baddeleyite-type HfO2, Si on the Hf site neighboring F on the O site, charge 0, spin 1/2, on the O site with 3 Hf at a mean 2.08 Å, about C1 symmetry, nucleus: O with 3 Hf at 2.09 to 2.16 Å, 2.49 Å from the atom with the most spin by HSE => ¹⁷O isotropic hyperfine coupling constant -32.5 MHz, electron–nuclear dipolar coupling constant T for ¹⁷O (A∥ = A_iso + 2T) -4.74 MHz, net unpaired spin inside the atomic Voronoi polyhedron 0.044 electrons, l = 0 projected spin population in the atom's PAW sphere 0.004 electrons, PAW-sphere p spin population of the atom 0.021 electrons